Relaxed structures from a DFT study of these cases, among others:
- the reaction 1/2 F2(g) → F(surface) on initially bare GaN(10-10), after adsorbing 2.0 F per nm²
- the reaction F(g) → F(surface) on initially bare GaN(10-10), after adsorbing 2.0 F per nm²
- the reaction HF(g) → F(surface) + 1/2 H2(g) on initially bare GaN(10-10), after adsorbing 2.0 F per nm²
- the reaction 1/2 F2(g) → F(surface) on initially bare GaN(10-10), after adsorbing 4.1 F per nm²
- the reaction F(g) → F(surface) on initially bare GaN(10-10), after adsorbing 4.1 F per nm²
- the reaction HF(g) → F(surface) + 1/2 H2(g) on initially bare GaN(10-10), after adsorbing 4.1 F per nm²
- the reaction 1/2 F2(g) → F(surface) on initially bare GaN(10-10), after adsorbing 6.1 F per nm²
- the reaction F(g) → F(surface) on initially bare GaN(10-10), after adsorbing 6.1 F per nm²

They can include metastable forms and reference structures, such as a clean host or a free molecule. Learned potentials proposed many of the starting structures, and made any amorphous part.

The surface at one coverage (F2Ga48N48, net moment 2 μB), relaxed in r2SCAN+rVV10 with the first 48 atoms held:
98
Lattice="10.8451 0 0 -4.9375 9.0948 0 0 0 29" pbc="T T F"
N 8.517 0.959 2
N 0.464 2.475 2
N 3.256 3.991 2
N 6.048 5.507 2
N -2.005 7.022 2
N 0.787 8.538 2
Ga 1.319 0.9 2.248
Ga 4.111 2.416 2.248
Ga 6.903 3.932 2.249
Ga -1.15 5.448 2.248
Ga 1.642 6.963 2.248
Ga 4.434 8.479 2.248
Ga 6.825 0.746 2.797
Ga -1.228 2.262 2.797
Ga 1.564 3.777 2.797
Ga 4.356 5.293 2.797
Ga -3.697 6.809 2.797
Ga -0.904 8.325 2.797
N 3.105 0.939 2.881
N 5.897 2.455 2.882
N -2.155 3.97 2.882
N 0.637 5.486 2.881
N 3.429 7.002 2.881
N -4.624 8.518 2.881
N 7.118 0.207 4.729
N -0.935 1.723 4.729
N 1.857 3.238 4.729
N 4.649 4.754 4.729
N -3.404 6.27 4.729
N -0.612 7.786 4.729
Ga -0.011 0.02 4.779
Ga 2.781 1.536 4.779
Ga 5.574 3.052 4.779
Ga -2.48 4.567 4.779
Ga 0.313 6.083 4.779
Ga 3.105 7.599 4.779
N 1.699 0.199 5.649
Ga 8.215 1.515 5.622
N 4.491 1.715 5.649
Ga 0.163 3.03 5.622
N 7.283 3.232 5.65
Ga 2.955 4.546 5.622
N -0.77 4.747 5.649
Ga 5.747 6.062 5.622
N 2.023 6.262 5.649
Ga -2.306 7.577 5.622
N 4.815 7.778 5.649
Ga 0.486 9.093 5.622
Ga 1.393 0.768 7.495
N 8.516 0.955 7.477
Ga 4.19 2.271 7.498
N 0.457 2.478 7.484
Ga 6.973 3.798 7.496
N 3.259 3.986 7.485
Ga -1.065 5.31 7.503
N 6.049 5.514 7.484
Ga 1.714 6.831 7.508
N -2.001 7.021 7.477
Ga 4.503 8.333 7.503
N 0.782 8.547 7.486
Ga 6.826 0.765 8.389
N 3.089 0.958 8.395
Ga 9.587 2.277 8.375
N 5.891 2.478 8.395
Ga 1.54 3.817 8.352
N 8.668 3.989 8.384
Ga 4.336 5.335 8.352
N 0.623 5.518 8.399
Ga -3.694 6.843 8.375
N 3.41 7.031 8.399
Ga -0.921 8.334 8.389
N -4.628 8.546 8.384
N 9.91 1.698 10.238
N -3.383 6.257 10.238
N 7.133 0.195 10.255
Ga 2.846 1.545 10.277
Ga 5.53 3.002 10.277
N 1.875 3.214 10.257
Ga -2.422 4.588 10.265
N 4.66 4.725 10.257
Ga 0.332 6.07 10.343
Ga 3.106 7.575 10.343
N -0.61 7.767 10.255
Ga 5.848 9.078 10.265
N 1.732 0.135 10.899
Ga 5.36 0.116 10.91
Ga 0.076 3.159 10.873
N 7.32 3.169 10.899
Ga 2.873 4.696 10.899
Ga 5.686 6.205 10.873
N 4.496 1.707 11.141
N -0.762 4.739 11.093
N 2.021 6.265 11.131
N 4.817 7.768 11.093
Ga 8.224 1.497 11.183
Ga -2.296 7.56 11.183
F 8.451 1.179 12.894
F -2.153 7.198 12.894

The surface at one coverage (F2Ga48N48, net moment 2 μB), relaxed in r2SCAN+rVV10 with the first 48 atoms held:
98
Lattice="10.8451 0 0 -4.9375 9.0948 0 0 0 29" pbc="T T F"
N 8.517 0.959 2
N 0.464 2.475 2
N 3.256 3.991 2
N 6.048 5.507 2
N -2.005 7.022 2
N 0.787 8.538 2
Ga 1.319 0.9 2.248
Ga 4.111 2.416 2.248
Ga 6.903 3.932 2.249
Ga -1.15 5.448 2.248
Ga 1.642 6.963 2.248
Ga 4.434 8.479 2.248
Ga 6.825 0.746 2.797
Ga -1.228 2.262 2.797
Ga 1.564 3.777 2.797
Ga 4.356 5.293 2.797
Ga -3.697 6.809 2.797
Ga -0.904 8.325 2.797
N 3.105 0.939 2.881
N 5.897 2.455 2.882
N -2.155 3.97 2.882
N 0.637 5.486 2.881
N 3.429 7.002 2.881
N -4.624 8.518 2.881
N 7.118 0.207 4.729
N -0.935 1.723 4.729
N 1.857 3.238 4.729
N 4.649 4.754 4.729
N -3.404 6.27 4.729
N -0.612 7.786 4.729
Ga -0.011 0.02 4.779
Ga 2.781 1.536 4.779
Ga 5.574 3.052 4.779
Ga -2.48 4.567 4.779
Ga 0.313 6.083 4.779
Ga 3.105 7.599 4.779
N 1.699 0.199 5.649
Ga 8.215 1.515 5.622
N 4.491 1.715 5.649
Ga 0.163 3.03 5.622
N 7.283 3.232 5.65
Ga 2.955 4.546 5.622
N -0.77 4.747 5.649
Ga 5.747 6.062 5.622
N 2.023 6.262 5.649
Ga -2.306 7.577 5.622
N 4.815 7.778 5.649
Ga 0.486 9.093 5.622
Ga 1.388 0.757 7.505
N 8.514 0.959 7.482
Ga 4.185 2.279 7.497
N 0.466 2.477 7.482
Ga 6.986 3.796 7.505
N 3.256 3.99 7.475
Ga -1.081 5.304 7.505
N 6.045 5.506 7.482
Ga 1.717 6.826 7.497
N -2.003 7.024 7.482
Ga 4.517 8.343 7.504
N 0.788 8.538 7.475
Ga 6.803 0.764 8.373
N 3.098 0.964 8.393
Ga -1.243 2.29 8.361
N 5.88 2.475 8.393
Ga 1.562 3.806 8.373
N -2.169 3.996 8.407
Ga 4.334 5.311 8.373
N 0.629 5.512 8.393
Ga -3.712 6.837 8.361
N 3.412 7.022 8.392
Ga -0.907 8.354 8.373
N -4.638 8.543 8.407
N 7.13 0.185 10.23
N 1.869 3.217 10.23
N 4.661 4.733 10.23
N -0.6 7.764 10.23
Ga 2.728 1.492 10.278
N -0.92 1.694 10.262
Ga 5.639 3.072 10.278
Ga -2.461 4.532 10.35
Ga 0.259 6.04 10.278
N -3.388 6.241 10.262
Ga 3.17 7.62 10.278
Ga -4.929 9.08 10.35
N 4.531 1.643 10.904
Ga 8.137 1.639 10.898
Ga 0.101 3.164 10.898
N 2.062 6.19 10.904
Ga 5.668 6.187 10.898
Ga -2.368 7.712 10.898
N 1.703 0.191 11.135
N 7.289 3.223 11.135
Ga 2.969 4.519 11.15
N -0.766 4.738 11.135
N 4.82 7.77 11.135
Ga 0.5 9.067 11.15
F 3.27 3.965 12.793
F 0.802 8.512 12.793

The surface at one coverage (F4Ga48N48), relaxed in r2SCAN+rVV10 with the first 48 atoms held:
100
Lattice="10.8451 0 0 -4.9375 9.0948 0 0 0 29" pbc="T T F"
N 8.517 0.959 2
N 0.464 2.475 2
N 3.256 3.991 2
N 6.048 5.507 2
N -2.005 7.022 2
N 0.787 8.538 2
Ga 1.319 0.9 2.248
Ga 4.111 2.416 2.248
Ga 6.903 3.932 2.249
Ga -1.15 5.448 2.248
Ga 1.642 6.963 2.248
Ga 4.434 8.479 2.248
Ga 6.825 0.746 2.797
Ga -1.228 2.262 2.797
Ga 1.564 3.777 2.797
Ga 4.356 5.293 2.797
Ga -3.697 6.809 2.797
Ga -0.904 8.325 2.797
N 3.105 0.939 2.881
N 5.897 2.455 2.882
N -2.155 3.97 2.882
N 0.637 5.486 2.881
N 3.429 7.002 2.881
N -4.624 8.518 2.881
N 7.118 0.207 4.729
N -0.935 1.723 4.729
N 1.857 3.238 4.729
N 4.649 4.754 4.729
N -3.404 6.27 4.729
N -0.612 7.786 4.729
Ga -0.011 0.02 4.779
Ga 2.781 1.536 4.779
Ga 5.574 3.052 4.779
Ga -2.48 4.567 4.779
Ga 0.313 6.083 4.779
Ga 3.105 7.599 4.779
N 1.699 0.199 5.649
Ga 8.215 1.515 5.622
N 4.491 1.715 5.649
Ga 0.163 3.03 5.622
N 7.283 3.232 5.65
Ga 2.955 4.546 5.622
N -0.77 4.747 5.649
Ga 5.747 6.062 5.622
N 2.023 6.262 5.649
Ga -2.306 7.577 5.622
N 4.815 7.778 5.649
Ga 0.486 9.093 5.622
Ga 1.426 0.804 7.452
N 8.512 0.97 7.503
Ga 4.161 2.273 7.536
N 0.443 2.48 7.487
Ga 6.945 3.766 7.497
N 3.237 3.998 7.475
Ga -1.042 5.311 7.497
N 6.026 5.477 7.469
Ga 1.729 6.842 7.524
N -1.962 7.014 7.458
Ga 4.467 8.335 7.469
N 0.791 8.559 7.513
N -4.585 8.457 8.165
Ga -3.655 6.756 8.287
Ga 9.577 2.329 8.356
N 5.861 2.488 8.425
N -2.177 4.014 8.402
Ga 4.311 5.327 8.373
N 0.627 5.513 8.419
Ga -0.936 8.365 8.397
Ga 6.819 0.797 8.452
N 3.05 0.954 8.454
Ga 1.54 3.769 8.456
N 3.427 7.068 8.467
Ga -4.671 8.902 9.935
N -0.725 1.519 10.129
N 1.858 3.233 10.243
Ga 8.242 4.514 10.236
N -3.38 6.282 10.178
N 7.142 0.277 10.337
Ga 5.509 3.045 10.337
N 4.619 4.781 10.273
Ga 0.419 6.157 10.251
N -0.633 7.767 10.273
Ga 2.718 1.575 10.428
Ga 3.134 7.667 10.431
Ga 5.331 0.13 10.932
Ga 2.797 4.662 10.905
F -0.853 4.87 10.92
Ga 5.728 6.142 10.908
N 4.458 1.702 11.147
N 4.983 7.853 11.138
N 1.608 0.13 11.228
N 7.163 3.379 11.192
N 2.037 6.307 11.16
Ga -2.318 7.586 11.207
N 9.759 1.536 11.315
Ga 7.79 1.714 11.599
Ga -0.045 0.1 12.391
F -2.194 6.853 12.805
F 7.783 0.768 13.092
F -0.001 0.03 14.108

The surface at one coverage (F4Ga48N48), relaxed in r2SCAN+rVV10 with the first 48 atoms held:
100
Lattice="10.8451 0 0 -4.9375 9.0948 0 0 0 29" pbc="T T F"
N 8.517 0.959 2
N 0.464 2.475 2
N 3.256 3.991 2
N 6.048 5.507 2
N -2.005 7.022 2
N 0.787 8.538 2
Ga 1.319 0.9 2.248
Ga 4.111 2.416 2.248
Ga 6.903 3.932 2.249
Ga -1.15 5.448 2.248
Ga 1.642 6.963 2.248
Ga 4.434 8.479 2.248
Ga 6.825 0.746 2.797
Ga -1.228 2.262 2.797
Ga 1.564 3.777 2.797
Ga 4.356 5.293 2.797
Ga -3.697 6.809 2.797
Ga -0.904 8.325 2.797
N 3.105 0.939 2.881
N 5.897 2.455 2.882
N -2.155 3.97 2.882
N 0.637 5.486 2.881
N 3.429 7.002 2.881
N -4.624 8.518 2.881
N 7.118 0.207 4.729
N -0.935 1.723 4.729
N 1.857 3.238 4.729
N 4.649 4.754 4.729
N -3.404 6.27 4.729
N -0.612 7.786 4.729
Ga -0.011 0.02 4.779
Ga 2.781 1.536 4.779
Ga 5.574 3.052 4.779
Ga -2.48 4.567 4.779
Ga 0.313 6.083 4.779
Ga 3.105 7.599 4.779
N 1.699 0.199 5.649
Ga 8.215 1.515 5.622
N 4.491 1.715 5.649
Ga 0.163 3.03 5.622
N 7.283 3.232 5.65
Ga 2.955 4.546 5.622
N -0.77 4.747 5.649
Ga 5.747 6.062 5.622
N 2.023 6.262 5.649
Ga -2.306 7.577 5.622
N 4.815 7.778 5.649
Ga 0.486 9.093 5.622
Ga 1.376 0.785 7.487
N 8.513 0.966 7.493
Ga 4.206 2.305 7.484
N 0.457 2.5 7.492
Ga 6.969 3.787 7.498
N 3.234 3.997 7.485
Ga -1.079 5.31 7.475
N 6.033 5.501 7.489
Ga 1.727 6.835 7.487
N -1.997 7.023 7.476
Ga 4.486 8.338 7.484
N 0.802 8.54 7.488
N 3.099 0.966 8.325
Ga 7.133 6.828 8.335
Ga -0.912 8.382 8.336
N 6.204 8.521 8.349
Ga 6.814 0.78 8.442
Ga -1.237 2.288 8.41
N 5.895 2.477 8.383
N -2.152 4.021 8.407
Ga 4.316 5.277 8.442
N 0.618 5.511 8.412
N 3.395 7.016 8.423
Ga 1.567 3.785 8.466
Ga 0.218 6.191 10.12
Ga 2.964 1.557 10.174
N 9.889 1.654 10.227
Ga 8.239 4.516 10.225
N -0.678 7.834 10.24
Ga 5.798 8.976 10.209
N 7.12 0.209 10.301
Ga 5.647 3.009 10.316
N 1.928 3.236 10.282
N 4.654 4.679 10.254
N -3.369 6.308 10.288
Ga 3.176 7.692 10.255
Ga 5.649 6.099 10.899
F 1.886 6.356 10.942
Ga -2.449 7.856 10.918
N 1.593 0.393 11.035
F -0.772 4.859 11.011
N 4.532 1.729 11.119
Ga 0.584 2.254 11.084
N 7.322 3.251 11.147
N 4.808 7.688 11.126
Ga 5.401 0.094 11.233
Ga 8.195 1.603 11.227
Ga 3.223 4.139 11.765
F 0.587 8.266 12.743
F 8.809 1.15 12.835
N 0.283 2.657 13.19
N 0.086 2.783 14.257

The surface at one coverage (F6Ga48N48), relaxed in r2SCAN+rVV10 with the first 48 atoms held:
102
Lattice="10.8451 0 0 -4.9375 9.0948 0 0 0 29" pbc="T T F"
N 8.517 0.959 2
N 0.464 2.475 2
N 3.256 3.991 2
N 6.048 5.507 2
N -2.005 7.022 2
N 0.787 8.538 2
Ga 1.319 0.9 2.248
Ga 4.111 2.416 2.248
Ga 6.903 3.932 2.249
Ga -1.15 5.448 2.248
Ga 1.642 6.963 2.248
Ga 4.434 8.479 2.248
Ga 6.825 0.746 2.797
Ga -1.228 2.262 2.797
Ga 1.564 3.777 2.797
Ga 4.356 5.293 2.797
Ga -3.697 6.809 2.797
Ga -0.904 8.325 2.797
N 3.105 0.939 2.881
N 5.897 2.455 2.882
N -2.155 3.97 2.882
N 0.637 5.486 2.881
N 3.429 7.002 2.881
N -4.624 8.518 2.881
N 7.118 0.207 4.729
N -0.935 1.723 4.729
N 1.857 3.238 4.729
N 4.649 4.754 4.729
N -3.404 6.27 4.729
N -0.612 7.786 4.729
Ga -0.011 0.02 4.779
Ga 2.781 1.536 4.779
Ga 5.574 3.052 4.779
Ga -2.48 4.567 4.779
Ga 0.313 6.083 4.779
Ga 3.105 7.599 4.779
N 1.699 0.199 5.649
Ga 8.215 1.515 5.622
N 4.491 1.715 5.649
Ga 0.163 3.03 5.622
N 7.283 3.232 5.65
Ga 2.955 4.546 5.622
N -0.77 4.747 5.649
Ga 5.747 6.062 5.622
N 2.023 6.262 5.649
Ga -2.306 7.577 5.622
N 4.815 7.778 5.649
Ga 0.486 9.093 5.622
N 0.464 2.466 7.434
Ga 1.409 0.76 7.509
N 8.525 0.947 7.478
Ga 4.182 2.268 7.543
Ga 6.953 3.795 7.498
N 3.248 3.992 7.53
Ga -1.081 5.325 7.481
N 6.019 5.501 7.493
Ga 1.733 6.837 7.498
N -1.993 7.034 7.466
Ga 4.524 8.325 7.504
N 0.803 8.552 7.487
Ga -1.242 2.294 8.287
Ga 1.522 3.815 8.338
Ga -3.706 6.825 8.329
Ga 6.823 0.812 8.388
N 3.071 0.972 8.441
N 5.884 2.505 8.417
N -2.147 3.984 8.365
N 0.609 5.5 8.386
N 3.431 7.019 8.396
Ga -0.921 8.383 8.355
N -4.629 8.532 8.407
Ga 4.333 5.293 8.487
N 1.292 2.807 10.081
N -3.312 6.203 10.143
N 7.202 0.231 10.227
N 0.034 2.829 10.184
Ga 8.331 4.458 10.209
Ga 0.454 6.101 10.219
N -0.536 7.746 10.214
N -0.735 1.683 10.274
Ga 3.108 7.588 10.251
Ga -4.804 9.031 10.323
Ga 5.613 3.024 10.393
N 4.676 4.746 10.38
Ga 2.735 1.44 10.487
Ga 5.411 0.129 10.867
Ga -2.288 7.597 10.911
Ga 5.869 6.076 11.028
N 4.502 1.675 11.06
N 7.367 3.201 11.136
F -0.93 5.114 11.113
N 2.022 6.315 11.101
N 4.852 7.729 11.081
N 1.755 0.031 11.238
Ga 8.254 1.587 11.176
Ga 3.15 4.975 11.63
F 2.617 3.451 12.328
F 8.692 0.587 12.664
F 6.381 6.43 12.796
Ga 4.782 7.729 12.967
F 3.876 6.027 13.106
F 5.044 8.25 14.573

The surface at one coverage (F6Ga48N48), relaxed in r2SCAN+rVV10 with the first 48 atoms held:
102
Lattice="10.8451 0 0 -4.9375 9.0948 0 0 0 29" pbc="T T F"
N 8.517 0.959 2
N 0.464 2.475 2
N 3.256 3.991 2
N 6.048 5.507 2
N -2.005 7.022 2
N 0.787 8.538 2
Ga 1.319 0.9 2.248
Ga 4.111 2.416 2.248
Ga 6.903 3.932 2.249
Ga -1.15 5.448 2.248
Ga 1.642 6.963 2.248
Ga 4.434 8.479 2.248
Ga 6.825 0.746 2.797
Ga -1.228 2.262 2.797
Ga 1.564 3.777 2.797
Ga 4.356 5.293 2.797
Ga -3.697 6.809 2.797
Ga -0.904 8.325 2.797
N 3.105 0.939 2.881
N 5.897 2.455 2.882
N -2.155 3.97 2.882
N 0.637 5.486 2.881
N 3.429 7.002 2.881
N -4.624 8.518 2.881
N 7.118 0.207 4.729
N -0.935 1.723 4.729
N 1.857 3.238 4.729
N 4.649 4.754 4.729
N -3.404 6.27 4.729
N -0.612 7.786 4.729
Ga -0.011 0.02 4.779
Ga 2.781 1.536 4.779
Ga 5.574 3.052 4.779
Ga -2.48 4.567 4.779
Ga 0.313 6.083 4.779
Ga 3.105 7.599 4.779
N 1.699 0.199 5.649
Ga 8.215 1.515 5.622
N 4.491 1.715 5.649
Ga 0.163 3.03 5.622
N 7.283 3.232 5.65
Ga 2.955 4.546 5.622
N -0.77 4.747 5.649
Ga 5.747 6.062 5.622
N 2.023 6.262 5.649
Ga -2.306 7.577 5.622
N 4.815 7.778 5.649
Ga 0.486 9.093 5.622
Ga 1.408 0.754 7.515
N 8.516 0.958 7.46
Ga 4.157 2.286 7.504
N 0.484 2.469 7.465
Ga 6.949 3.789 7.495
N 3.25 4.007 7.46
Ga -1.07 5.332 7.495
N 6.046 5.511 7.48
Ga 1.718 6.817 7.493
N -2.008 7.037 7.498
Ga 4.501 8.341 7.497
N 0.803 8.541 7.488
Ga -1.24 2.319 8.214
Ga 6.824 0.796 8.394
N 3.094 0.949 8.413
N 5.863 2.479 8.39
N -2.152 3.982 8.388
Ga 4.34 5.293 8.406
N 0.609 5.508 8.4
Ga 7.127 6.816 8.38
N 3.432 7.026 8.403
Ga -0.896 8.367 8.39
Ga 1.563 3.779 8.459
N 6.175 8.534 8.459
F 9.912 1.582 9.968
N 7.16 0.208 10.2
N 1.896 3.251 10.205
Ga 8.303 4.417 10.233
N 4.654 4.754 10.242
N -3.345 6.209 10.228
Ga 2.968 7.537 10.218
Ga 0.111 0.018 10.316
Ga 2.733 1.593 10.32
Ga 5.525 3.011 10.281
Ga 0.437 6.081 10.251
N -0.561 7.748 10.315
Ga -2.354 7.686 10.898
F -0.853 4.858 10.985
Ga 5.427 0.091 11.074
N 7.217 3.238 11.133
Ga 2.86 4.57 11.099
N 1.727 0.177 11.157
N 4.457 1.695 11.181
Ga 5.885 5.803 11.173
N 2.03 6.255 11.168
N 4.812 7.729 11.225
Ga 7.778 1.53 11.527
F 9.295 1.228 12.379
N 4.573 7.853 12.467
F 6.51 0.504 12.672
F 3.433 3.964 12.759
F 6.205 5.836 12.896
Ga 4.073 2.048 13.274
N 4.345 7.877 13.556

The surface at one coverage (F8Ga48N48), relaxed in r2SCAN+rVV10 with the first 48 atoms held:
104
Lattice="10.8451 0 0 -4.9375 9.0948 0 0 0 29" pbc="T T F"
N 8.517 0.959 2
N 0.464 2.475 2
N 3.256 3.991 2
N 6.048 5.507 2
N -2.005 7.022 2
N 0.787 8.538 2
Ga 1.319 0.9 2.248
Ga 4.111 2.416 2.248
Ga 6.903 3.932 2.249
Ga -1.15 5.448 2.248
Ga 1.642 6.963 2.248
Ga 4.434 8.479 2.248
Ga 6.825 0.746 2.797
Ga -1.228 2.262 2.797
Ga 1.564 3.777 2.797
Ga 4.356 5.293 2.797
Ga -3.697 6.809 2.797
Ga -0.904 8.325 2.797
N 3.105 0.939 2.881
N 5.897 2.455 2.882
N -2.155 3.97 2.882
N 0.637 5.486 2.881
N 3.429 7.002 2.881
N -4.624 8.518 2.881
N 7.118 0.207 4.729
N -0.935 1.723 4.729
N 1.857 3.238 4.729
N 4.649 4.754 4.729
N -3.404 6.27 4.729
N -0.612 7.786 4.729
Ga -0.011 0.02 4.779
Ga 2.781 1.536 4.779
Ga 5.574 3.052 4.779
Ga -2.48 4.567 4.779
Ga 0.313 6.083 4.779
Ga 3.105 7.599 4.779
N 1.699 0.199 5.649
Ga 8.215 1.515 5.622
N 4.491 1.715 5.649
Ga 0.163 3.03 5.622
N 7.283 3.232 5.65
Ga 2.955 4.546 5.622
N -0.77 4.747 5.649
Ga 5.747 6.062 5.622
N 2.023 6.262 5.649
Ga -2.306 7.577 5.622
N 4.815 7.778 5.649
Ga 0.486 9.093 5.622
Ga 1.414 0.767 7.468
N 8.521 0.958 7.467
Ga 4.196 2.269 7.525
N 0.47 2.482 7.48
Ga 6.945 3.792 7.505
N 3.251 3.983 7.483
Ga -1.076 5.333 7.509
N 6.032 5.503 7.488
Ga 1.726 6.851 7.507
N -1.993 7.032 7.499
Ga 4.484 8.318 7.479
N 0.785 8.555 7.494
Ga 9.57 2.338 8.238
Ga 1.537 3.848 8.29
N -4.607 8.51 8.272
Ga 6.825 0.794 8.424
N 3.064 0.951 8.42
N 5.882 2.487 8.407
N -2.167 4.01 8.415
Ga 4.321 5.309 8.438
N 0.619 5.515 8.434
Ga 7.156 6.78 8.397
N 3.413 7.027 8.396
Ga -0.897 8.344 8.436
F -0.837 1.624 9.953
F 1.872 3.129 10.06
Ga 5.933 8.933 10.068
N 7.161 0.202 10.215
N 4.656 4.734 10.244
Ga 2.839 1.412 10.31
Ga 8.268 4.462 10.293
Ga 0.46 6.137 10.303
N -3.381 6.239 10.296
Ga 3.133 7.606 10.323
N -0.591 7.78 10.321
Ga 5.572 3.028 10.354
F -0.785 4.803 10.928
Ga 5.431 0.12 11.123
N 1.56 0.228 11.15
N 4.462 1.7 11.095
Ga 5.693 6.155 11.107
N 4.865 7.83 11.052
N 7.303 3.175 11.164
N 2.069 6.272 11.17
Ga -2.323 7.599 11.204
Ga 7.84 1.46 11.536
Ga 3.273 4.955 11.594
F 9.469 1.216 12.457
Ga 0.44 0.524 12.707
F 6.596 0.54 12.689
F 4.782 5.534 12.693
N 2.773 3.629 12.911
F -2.037 7.187 12.886
N 1.85 2.953 13.114
N 0.948 2.28 13.42
F 6.206 8.488 13.996

The surface at one coverage (F12Ga48N48), relaxed in r2SCAN+rVV10 with the first 48 atoms held:
108
Lattice="10.8451 0 0 -4.9375 9.0948 0 0 0 29" pbc="T T F"
N 8.517 0.959 2
N 0.464 2.475 2
N 3.256 3.991 2
N 6.048 5.507 2
N -2.005 7.022 2
N 0.787 8.538 2
Ga 1.319 0.9 2.248
Ga 4.111 2.416 2.248
Ga 6.903 3.932 2.249
Ga -1.15 5.448 2.248
Ga 1.642 6.963 2.248
Ga 4.434 8.479 2.248
Ga 6.825 0.746 2.797
Ga -1.228 2.262 2.797
Ga 1.564 3.777 2.797
Ga 4.356 5.293 2.797
Ga -3.697 6.809 2.797
Ga -0.904 8.325 2.797
N 3.105 0.939 2.881
N 5.897 2.455 2.882
N -2.155 3.97 2.882
N 0.637 5.486 2.881
N 3.429 7.002 2.881
N -4.624 8.518 2.881
N 7.118 0.207 4.729
N -0.935 1.723 4.729
N 1.857 3.238 4.729
N 4.649 4.754 4.729
N -3.404 6.27 4.729
N -0.612 7.786 4.729
Ga -0.011 0.02 4.779
Ga 2.781 1.536 4.779
Ga 5.574 3.052 4.779
Ga -2.48 4.567 4.779
Ga 0.313 6.083 4.779
Ga 3.105 7.599 4.779
N 1.699 0.199 5.649
Ga 8.215 1.515 5.622
N 4.491 1.715 5.649
Ga 0.163 3.03 5.622
N 7.283 3.232 5.65
Ga 2.955 4.546 5.622
N -0.77 4.747 5.649
Ga 5.747 6.062 5.622
N 2.023 6.262 5.649
Ga -2.306 7.577 5.622
N 4.815 7.778 5.649
Ga 0.486 9.093 5.622
Ga 1.365 0.75 7.505
N 8.55 0.966 7.479
Ga 4.184 2.287 7.492
N 0.443 2.469 7.482
Ga 7.012 3.828 7.511
N 3.256 3.992 7.466
Ga -1.108 5.291 7.532
N 6.055 5.514 7.452
Ga 1.719 6.829 7.512
N -2.034 7.003 7.486
Ga 4.547 8.351 7.521
N 0.79 8.535 7.468
Ga 6.824 0.794 8.231
Ga 1.515 3.838 8.246
Ga 4.362 5.336 8.267
Ga -0.956 8.356 8.255
N 3.106 0.959 8.366
N 5.898 2.465 8.403
N 8.671 3.972 8.441
N 0.636 5.527 8.432
N 3.418 7.002 8.438
N -4.63 8.551 8.432
Ga -1.233 2.286 8.513
Ga 7.123 6.819 8.537
F 7.293 0.104 9.943
F 1.911 3.118 9.928
F -0.479 7.687 9.945
F 4.635 4.566 9.976
Ga 2.816 1.344 10.243
N 7.276 6.045 10.209
N -0.909 1.713 10.328
Ga 5.719 2.921 10.258
Ga 0.245 5.936 10.325
Ga 3.361 7.47 10.322
Ga 0.048 0.021 10.37
Ga -2.475 4.572 10.395
N 1.734 0.217 11.129
N 4.374 1.916 11.095
N -0.763 4.692 11.136
N 1.891 6.544 11.179
N 4.875 7.823 11.228
N 7.289 3.138 11.271
Ga 8.433 1.599 11.534
Ga -0.055 3.05 11.582
Ga 6.179 6.557 11.589
N 4.265 1.571 12.369
N 1.887 6.559 12.429
F 7.544 0.389 12.463
F 1.471 2.969 12.452
F 5.566 5.058 12.597
F -0.843 7.704 12.554
Ga -2.36 8.637 12.614
F 9.581 2.304 12.881
Ga 6.386 3.355 12.981
F -3.609 7.218 13.011
N 4.975 2.053 13.282
N 1.888 6.558 13.546
F 2.712 0.272 14.282
F 7.279 3.65 14.435
Ga 4.516 0.94 15.156
